At the binary-encounter-Bethe (BEB) theory on G0W0 levels//ωB97X-D3(BJ) level, gaseous YCl3(C2H4) (name: trichloro(ethylene)yttrium) (remark: not checked against measurements) shows an electron-impact ionization rate coefficient (Maxwellian electrons, kT = 2 eV) of 4.2e-16 m³/s, an electron-impact ionization rate coefficient (Maxwellian electrons, kT = 3 eV) of 3.9e-15 m³/s, an electron-impact ionization rate coefficient (Maxwellian electrons, kT = 5 eV) of 2.7e-14 m³/s and an electron-impact ionization rate coefficient (Maxwellian electrons, kT = 10 eV) of 1.4e-13 m³/s.
At the r2SCAN+rVV10//rev-vdW-DF2 level, CH3OH* → CH3* + OH* on Al-terminated NiAl(100) (remark: the same calculation in rev-vdW-DF2 missed its lab check; may include the slab's own magnetism) shows an activation barrier from the adsorbed reactant of 0.92 eV and an energy of the transition state relative to the gas-phase reactant of -0.24 eV.